First-principles data

With DFT (PBEsol), we obtain for the band of the C-C stretch of CH3 bonded to C (mixed with the rock of CH3 bonded to C; the 2nd highest in wavenumber of 3 such; one mode per cell) at the reacting site after the step SiH3(NiPr2) → SiH3* + NiPr2* on bare molybdenum (110) substrate (1.1 nm² per periodic cell) (remark: the product may have lower forms) a mean length of the stretching bonds of 1.523 Å. Calculations on the band of the O-H stretch of weakly hydrogen-bonded OH bonded to Si (the 2nd highest in wavenumber of 3 such; one mode per cell) at the reacting site after the step Hf-O-H* + ZrCl4 → Hf-O-ZrCl3* + HCl (earlier: HfCl4 binds at O-H and loses Cl as HCl, then H2O replaces the grafted group's Cl with OH, releasing HCl (three times)) on α-cristobalite SiO2(101) with 4.9 single silanols per nm² (1.6 nm² cell) with rev-vdW-DF2 (remark: the product may have lower forms) yield a mean length of the stretching bonds of 0.979 Å. Calculations on the band of the antisymmetric As-H stretch of AsH2 bonded to Si (one mode per cell) at the reacting site after the step AsH3(g) → AsH2* + H* (at an adatom and the nearest rest atom (bare Si and bare Si)) on clean Si(111) 2×2 adatom reconstruction (1.5 nm² per periodic cell) with rev-vdW-DF2 (remark: the product may have lower forms) yield a mean length of the stretching bonds of 1.536 Å. Calculations on the band of the O-H stretch of hydrogen-bonded OH bonded to Si (one mode per cell) at the reacting site after the step O-SiH3* + H2O → O-SiH2(OH)* + H2 (earlier: SiH3(NiPr2) binds at O-H and loses NiPr2 as HNiPr2) on amorphous InGaZnO4 with 6.9 OH per nm² (1.2 nm² cell) with rev-vdW-DF2 (remark: one small patch, and a learned potential made the glass; the product may have lower forms) yield a mean length of the stretching bonds of 1.010 Å.